CuPb2 intermetallic (Fm-3m); PET-OMat-S (machine-learned potential); longitudinal acoustic velocity (polycrystalline average): 2.344 km s⁻¹; transverse wave speed c_T in a polycrystalline solid: 1.061 km s⁻¹; Debye temperature derived from elastic moduli: 120.3 K
Al4GaN3As2 (P1); PET-OMat-S+D3(BJ) (machine-learned potential); longitudinal acoustic velocity (polycrystalline average): 7.185 km s⁻¹; transverse wave speed c_T in a polycrystalline solid: 4.115 km s⁻¹; Debye temperature derived from elastic moduli: 558.3 K
Pd3Au3InSb (Pm); r²SCAN; longitudinal acoustic velocity (polycrystalline average): 3.475 km s⁻¹; transverse wave speed c_T in a polycrystalline solid: 1.242 km s⁻¹; Debye temperature derived from elastic moduli: 162.0 K
potassium lithium rhodium fluoride K2LiRhF6 (Fm-3m); SevenNet-0 (machine-learned potential); longitudinal acoustic velocity (polycrystalline average): 4.393 km s⁻¹; transverse wave speed c_T in a polycrystalline solid: 2.104 km s⁻¹; Debye temperature derived from elastic moduli: 293.4 K
La4Zn4Si3Ge (C2); PBEsol; longitudinal acoustic velocity (polycrystalline average): 5.067 km s⁻¹; transverse wave speed c_T in a polycrystalline solid: 3.063 km s⁻¹; Debye temperature derived from elastic moduli: 361.2 K
RbKGe2H6 (Pm); PBEsol; longitudinal acoustic velocity (polycrystalline average): 2.916 km s⁻¹; transverse wave speed c_T in a polycrystalline solid: 1.680 km s⁻¹; Debye temperature derived from elastic moduli: 216.2 K
Mg8Hf3ZrPb4 intermetallic (I4/mmm); PBEsol; longitudinal acoustic velocity (polycrystalline average): 3.984 km s⁻¹; transverse wave speed c_T in a polycrystalline solid: 2.355 km s⁻¹; Debye temperature derived from elastic moduli: 279.6 K
lanthanum lutetium rhodium boride LaLuRh5B4 (Fmm2); PBEsol; longitudinal acoustic velocity (polycrystalline average): 5.701 km s⁻¹; transverse wave speed c_T in a polycrystalline solid: 3.020 km s⁻¹; Debye temperature derived from elastic moduli: 422.2 K
YLuBiSbO8 (C2); PBEsol; longitudinal acoustic velocity (polycrystalline average): 5.431 km s⁻¹; transverse wave speed c_T in a polycrystalline solid: 2.880 km s⁻¹; Debye temperature derived from elastic moduli: 413.1 K
TaMnCoAl (F-43m); r²SCAN; longitudinal acoustic velocity (polycrystalline average): 6.368 km s⁻¹; transverse wave speed c_T in a polycrystalline solid: 3.740 km s⁻¹; Debye temperature derived from elastic moduli: 527.3 K
yttrium scandium aluminum oxide Y3ScAl4O12 (Pm); PBEsol; longitudinal acoustic velocity (polycrystalline average): 8.444 km s⁻¹; transverse wave speed c_T in a polycrystalline solid: 4.800 km s⁻¹; Debye temperature derived from elastic moduli: 738.9 K
Ca4Pb6As6O24BrCl (P-3); PBEsol; longitudinal acoustic velocity (polycrystalline average): 4.067 km s⁻¹; transverse wave speed c_T in a polycrystalline solid: 2.119 km s⁻¹; Debye temperature derived from elastic moduli: 284.2 K
LaNiBi (F-43m); BLYP; longitudinal acoustic velocity (polycrystalline average): 3.453 km s⁻¹; transverse wave speed c_T in a polycrystalline solid: 1.878 km s⁻¹; Debye temperature derived from elastic moduli: 207.4 K
PtNi3 intermetallic (R-3m); PBEsol; longitudinal acoustic velocity (polycrystalline average): 5.337 km s⁻¹; transverse wave speed c_T in a polycrystalline solid: 2.802 km s⁻¹; Debye temperature derived from elastic moduli: 411.5 K
Pt7ZnCu intermetallic (P312); PBEsol; longitudinal acoustic velocity (polycrystalline average): 4.410 km s⁻¹; transverse wave speed c_T in a polycrystalline solid: 2.110 km s⁻¹; Debye temperature derived from elastic moduli: 289.8 K
cobalt aluminum oxide CoAlO4 (Cmmm); PBEsol; longitudinal acoustic velocity (polycrystalline average): 8.706 km s⁻¹; transverse wave speed c_T in a polycrystalline solid: 4.693 km s⁻¹; Debye temperature derived from elastic moduli: 754.3 K
SrCa5Sn10 intermetallic (Amm2); PBEsol; longitudinal acoustic velocity (polycrystalline average): 3.477 km s⁻¹; transverse wave speed c_T in a polycrystalline solid: 1.923 km s⁻¹; Debye temperature derived from elastic moduli: 210.7 K
Ru2Sn3Pb intermetallic (Fmm2); PBEsol; longitudinal acoustic velocity (polycrystalline average): 4.437 km s⁻¹; transverse wave speed c_T in a polycrystalline solid: 2.418 km s⁻¹; Debye temperature derived from elastic moduli: 297.1 K
CaCu3Si3GeO12 (R-3); r²SCAN; longitudinal acoustic velocity (polycrystalline average): 9.412 km s⁻¹; transverse wave speed c_T in a polycrystalline solid: 5.555 km s⁻¹; Debye temperature derived from elastic moduli: 894.1 K
ZrAuZn2 intermetallic (F-43m); PET-OMat-S (machine-learned potential); longitudinal acoustic velocity (polycrystalline average): 3.805 km s⁻¹; transverse wave speed c_T in a polycrystalline solid: 1.552 km s⁻¹; Debye temperature derived from elastic moduli: 201.9 K
CrIr2Rh intermetallic (I-4m2); PBEsol; longitudinal acoustic velocity (polycrystalline average): 5.974 km s⁻¹; transverse wave speed c_T in a polycrystalline solid: 3.511 km s⁻¹; Debye temperature derived from elastic moduli: 488.9 K
La4PoTe3 (Pm-3m); PBEsol; longitudinal acoustic velocity (polycrystalline average): 3.568 km s⁻¹; transverse wave speed c_T in a polycrystalline solid: 1.764 km s⁻¹; Debye temperature derived from elastic moduli: 182.7 K
gadolinium palladium silicide GdPd2Si3 (P6/mmm); PBEsol; longitudinal acoustic velocity (polycrystalline average): 4.953 km s⁻¹; transverse wave speed c_T in a polycrystalline solid: 2.271 km s⁻¹; Debye temperature derived from elastic moduli: 301.4 K
InAl4AsSb2P2 (Imm2); PET-OMat-S (machine-learned potential); longitudinal acoustic velocity (polycrystalline average): 5.186 km s⁻¹; transverse wave speed c_T in a polycrystalline solid: 2.948 km s⁻¹; Debye temperature derived from elastic moduli: 329.6 K